Simulation summary

compound  system  functional  remark  result
the reaction Al(CH3CH(CH2)CH3)I2* → AlI2* + CH3CH(CH2)CH3* on Al/Sc-terminated Al3Sc(111)  -  harmonic transition-state theory on r²SCAN+rVV10//rev-vdW-DF2  the same calculation in rev-vdW-DF2 missed its lab check on barriers  log₁₀ of the forward rate constant k<sub>f</sub> (s⁻¹) at 200 °C -0.3; log₁₀ of the forward rate constant k<sub>f</sub> (s⁻¹) at 300 °C 1.9; log₁₀ of the forward rate constant k<sub>f</sub> (s⁻¹) at 400 °C 3.5; log10 of the site-normalized backward rate constant in s⁻¹ at unit coverages, 300 °C 6.2; log10 of the reaction probability per incident gas molecule at 300 °C 0.0
reaction C2* → 2 C* on Si-terminated IrSi(011) (axes b < a < c)  -  harmonic transition-state theory on rev-vdW-DF2  this method missed its lab check on barriers; a lower path, on which other bonds change too, may exist  log₁₀ of the forward rate constant k<sub>f</sub> (s⁻¹) at 200 °C -12.8; log₁₀ of the forward rate constant k<sub>f</sub> (s⁻¹) at 300 °C -8.3; log₁₀ of the forward rate constant k<sub>f</sub> (s⁻¹) at 400 °C -5.1; log10 of the site-normalized backward rate constant in s⁻¹ at unit coverages, 300 °C 4.1
reaction Rh(acac)(CO)2* + H* → Rh(CO)2* + Hacac* on Rh(111) precovered with 10.2 H per nm²  1.57 nm² cell, Hacac: acetylacetone (enol), acac: acetylacetonate  harmonic transition-state theory on rev-vdW-DF2  this method missed its lab check on clean surfaces' barriers; the barrier may be too low, as DFT didn't follow the whole path; DFT didn't follow the whole path; may be too fast, as any rise to the separated fragments isn't counted  log10 of the forward rate constant in s⁻¹ at 200 °C, per site at unit coverages -6.1; log10 of the forward rate constant in s⁻¹ at 300 °C, per site at unit coverages -2.7; log10 of the forward rate constant in s⁻¹ at 400 °C, per site at unit coverages -0.4
the reaction CH3CHC(O)CHC* → CH3CC(O)CHC* + H* on Ru(0001)  -  harmonic transition-state theory on rev-vdW-DF2  this method missed its lab check on barriers  log₁₀ of the forward rate constant k<sub>f</sub> (s⁻¹) at 200 °C 6.8; log₁₀ of the forward rate constant k<sub>f</sub> (s⁻¹) at 300 °C 8.0; log₁₀ of the forward rate constant k<sub>f</sub> (s⁻¹) at 400 °C 8.8; log10 of the site-normalized backward rate constant in s⁻¹ at unit coverages, 300 °C 7.9
the reaction Mo(C2H5)F3* → MoF3* + C2H5* on Mo(110)  -  harmonic transition-state theory on r²SCAN+rVV10//rev-vdW-DF2  the same calculation in rev-vdW-DF2 missed its lab check on barriers  log₁₀ of the forward rate constant k<sub>f</sub> (s⁻¹) at 200 °C 7.1; log₁₀ of the forward rate constant k<sub>f</sub> (s⁻¹) at 300 °C 8.1; log₁₀ of the forward rate constant k<sub>f</sub> (s⁻¹) at 400 °C 8.9; log10 of the site-normalized backward rate constant in s⁻¹ at unit coverages, 300 °C 5.9
*CCN → *C2 + *N on the Co/Si-terminated CoSi(100) facet  -  harmonic transition-state theory on r²SCAN+rVV10//rev-vdW-DF2  the same calculation in rev-vdW-DF2 missed its lab check on barriers; the slab's lower magnetic state isn't used  log₁₀ of the forward rate constant k<sub>f</sub> (s⁻¹) at 200 °C -1.8; log₁₀ of the forward rate constant k<sub>f</sub> (s⁻¹) at 300 °C 0.7; log₁₀ of the forward rate constant k<sub>f</sub> (s⁻¹) at 400 °C 2.4
reaction AlH(N(CH3)2)* → Al(N(CH3)2)* + H* on Al-terminated Al3Ti(110)  -  harmonic transition-state theory on r²SCAN+rVV10//rev-vdW-DF2  the same calculation in rev-vdW-DF2 missed its lab check on barriers  log₁₀ of the forward rate constant k<sub>f</sub> (s⁻¹) at 200 °C 4.5; log₁₀ of the forward rate constant k<sub>f</sub> (s⁻¹) at 300 °C 6.0; log₁₀ of the forward rate constant k<sub>f</sub> (s⁻¹) at 400 °C 7.0; log10 of the site-normalized backward rate constant in s⁻¹ at unit coverages, 300 °C 10.8
reaction MoI<sub>2</sub>* + H* → MoI* + HI* on Si-terminated Mo<sub>3</sub>Si(110)  -  harmonic transition-state theory on r²SCAN+rVV10//rev-vdW-DF2  the same calculation in rev-vdW-DF2 missed its lab check on barriers; probably too high; only an estimate, as no saddle converged  log10 of the forward rate constant in s⁻¹ at 200 °C, per site at unit coverages -4.3; log10 of the forward rate constant in s⁻¹ at 300 °C, per site at unit coverages -0.9; log10 of the forward rate constant in s⁻¹ at 400 °C, per site at unit coverages 1.5; log10 of the site-normalized backward rate constant in s⁻¹ at unit coverages, 300 °C 11.4
reaction Ir(EtCp)(cod)* → Ir(cyclo[CH2CH2CHCHCH2CHCHCH])(EtCp)* + H* on Al/Ir-terminated IrAl(110)  cod: 1,5-cyclooctadiene  harmonic transition-state theory on RPBE//rev-vdW-DF2  the reactant is unbound in this method, so this means little  log₁₀ of the forward rate constant k<sub>f</sub> (s⁻¹) at 200 °C 7.3; log₁₀ of the forward rate constant k<sub>f</sub> (s⁻¹) at 300 °C 8.3; log₁₀ of the forward rate constant k<sub>f</sub> (s⁻¹) at 400 °C 9.0
HBr* dissociation to Br* and H* on γ-TiAl(110) with Al termination  -  harmonic transition-state theory on optB88-vdW//rev-vdW-DF2  the same calculation in rev-vdW-DF2 missed its lab check on barriers  log₁₀ of the forward rate constant k<sub>f</sub> (s⁻¹) at 200 °C 12.0; log₁₀ of the forward rate constant k<sub>f</sub> (s⁻¹) at 300 °C 12.0; log₁₀ of the forward rate constant k<sub>f</sub> (s⁻¹) at 400 °C 12.0; log10 of the site-normalized backward rate constant in s⁻¹ at unit coverages, 300 °C -2.1; log10 of the reaction probability per incident gas molecule at 300 °C -0.2
the reaction CH2CH* → C2H2* + H* on Ni/Si-terminated NiSi(010) (axes b < a < c)  -  harmonic transition-state theory on optB88-vdW//rev-vdW-DF2  the same calculation in rev-vdW-DF2 missed its lab check on barriers  log₁₀ of the forward rate constant k<sub>f</sub> (s⁻¹) at 200 °C 6.1; log₁₀ of the forward rate constant k<sub>f</sub> (s⁻¹) at 300 °C 7.3; log₁₀ of the forward rate constant k<sub>f</sub> (s⁻¹) at 400 °C 8.2; log10 of the site-normalized backward rate constant in s⁻¹ at unit coverages, 300 °C 6.1
loss of one H atom from adsorbed AlH<sub>2</sub>Br to the W(110) surface, leaving AlHBr* and H*  -  harmonic transition-state theory on RPBE//rev-vdW-DF2  -  log₁₀ of the forward rate constant k<sub>f</sub> (s⁻¹) at 200 °C 12.9; log₁₀ of the forward rate constant k<sub>f</sub> (s⁻¹) at 300 °C 12.9; log₁₀ of the forward rate constant k<sub>f</sub> (s⁻¹) at 400 °C 12.9; log10 of the site-normalized backward rate constant in s⁻¹ at unit coverages, 300 °C 11.1; log10 of the reaction probability per incident gas molecule at 300 °C 0.0